Computed values

r²SCAN gives Mn₁₁Si₅ in Amm2 a formation energy of -0.28 eV atom⁻¹.
r²SCAN predicts that RuOsSi₄ in Cmce has a formation energy of -0.52 eV atom⁻¹.